Computed values

A neutral vanadium monovacancy (site 3 of 5) in vanadium copper germanide V12CuGe3 (Pmmm, No. 47) (32-atom cell, from the pure elements) was studied in HSE06 (remark: doubtful: it includes the strain energy of another functional's geometry), where its formation energy E_f equals 2.16 eV. Within r2SCAN+D4, a neutral P antisite on the B site (next to 3 N and 1 P) in B3N2P (C222, No. 21) (24-atom cell, from the pure elements) is found to have a formation energy E_f of 3.89 eV. Within r²SCAN, Mo3WPt8 (Immm) is found to have a N(E) within ~0.4 eV of EF of 0.762 states/eV per atom and a ΔH_mix relative to MoPt2 (P6/mmm) and WPt2 (P6/mmm) of -0.733 meV atom⁻¹. A (010)-oriented surface of niobium cobalt arsenide NbCoAs (Pnma, No. 62) (3.7 Å film) was studied in vdW-DF2 (remark: doubtful: it includes the strain energy of another functional's geometry), where its E_surf equals 1.01 J/m2. Within vdW-DF-cx, Mg2CdZn5O8 (P3m1) is found to have a computed width of the largest electronic gap close to EF of 0.354 eV and a computed HOMO-LUMO gap of 0.354 eV. Within r²SCAN, a neutral In monovacancy in intermetallic Mg9In2Sn (P4/mmm, No. 123) (24-atom cell) is found to have a mean outward NN displacement Δr around the defect of 0.000 angstrom and a maximum host-atom displacement of 0.050 angstrom. The (110) surface of Fe3CoPt4 (P4/mmm) (7.6 Å film) was studied in HSE06 (remark: doubtful: the cells may be in different spin or electronic states, so their differences needn't come from the stated change), where its E_vac − EF equals 4.62 eV. Be substituting for Si in Hf3Si2 (P4/mbm) (1 in 12) was studied in r2SCAN+D3(BJ), where its substitution energy E_sub equals 1.78 eV. intermetallic Hf5CoZn4 (110) (P4/mmm, No. 123) (9.1 Å film) was studied in r2SCAN+rVV10, where its N(E) within ~0.2 eV of EF equals 0.792 states/eV per atom. intermetallic Cu8Sn (001) (I4/mmm, No. 139) (5.6 Å film) was studied in HISS (remark: doubtful), where its E_vac − EF equals 4.29 eV. A neutral N monovacancy (site 2 of 2) in Zr8Ga4CN3 (P-3m1, No. 164) (48-atom cell, from the pure elements) was studied in PBEsol, where its formation energy E_f equals 4.83 eV. Within r²SCAN, Pt substituting for Pd in NbPdSi (Pnma) (1 in 8) is found to have a unit-cell edge length a of 6.461 angstrom, a unit-cell parameter b of 3.761 angstrom, a c lattice constant of 7.444 angstrom, an average bond length at the dopant site (4 nearest neighbors) of 2.449 angstrom and a volume change per atom of 0.088 %. clausthalite (lead selenide) was studied in r²SCAN, where its unit-cell edge length a equals 18.53 angstrom. When it is measured, a = 6.147 Å (300 K). the strontium copper chromium arsenide SrCuCrAs2 (I-4m2, No. 119) was studied in r²SCAN, where its net magnetic moment μ equals 0.60 μ_B/atom. intermetallic Ti4AgAl5 (110) (P4/mmm, No. 123) (8.0 Å film) was studied in EAM (force field), where its E_surf equals 1.09 J/m2. Within r²SCAN, an Ir atom occupying a Ru lattice site in intermetallic Zr2RuZn (P4/mmm, No. 123) (1 in 8) is found to have a substitution energy E_sub of -0.41 eV. A (110)-oriented surface of lead cadmium sulfide Pb4CdS5 (I4, No. 79) (12.9 Å film) was studied in r²SCAN, where its computed min. direct gap equals 1.715 eV. A neutral C antisite on the N site (site 4 of 5) in Hf5TiCN5 (Pm, No. 6) (24-atom cell) was studied in r²SCAN, where its N(E) within ~0.4 eV of EF equals 0.283 states/eV per atom. The (001) surface of Sn2Se3 (Pnma) (21.4 Å film) was studied in r2SCAN+rVV10 (remark: doubtful: it includes the strain energy of another functional's geometry), where its E_surf equals 0.20 J/m2. Within PBEsol+SOC, intermetallic Co3Ni5Cu2 (P3m1, No. 156) is found to have a N(E) within ~0.4 eV of EF of 1.126 states/eV per atom, a largest local spin magnetic moment μ_spin of 1.715 μB and a largest single-atom μ_orb (magnitude) of 0.074 μB. Mg5Sn2 (Ibam) was studied in HSE06 (remark: doubtful: it includes the strain energy of another functional's geometry), where its ΔHf equals -0.14 eV atom⁻¹. Within rev-vdW-DF2, Bi8SeS5 (C2/m) is found to have a density of 7.890 g cm⁻³, a nearest-neighbor distance averaged over all atoms of 2.895 angstrom, a unit-cell edge length a of 26.29 angstrom, a unit-cell parameter b of 4.225 angstrom, a c lattice constant of 7.272 angstrom and a conventional-cell β of 95.07 deg. AgBiSTe (100) (P4/nmm, No. 129) (11.7 Å film) was studied in LDA, where its N(E) within ~0.2 eV of EF equals 0.073 states/eV per atom. zinc telluride (100) (P42/mnm, No. 136) (7.4 Å film) was studied in HSE06, where its computed min. direct gap equals 1.726 eV. In the lab, bulk ZnTe (F-43m) shows a band gap of 2.26 eV (bulk).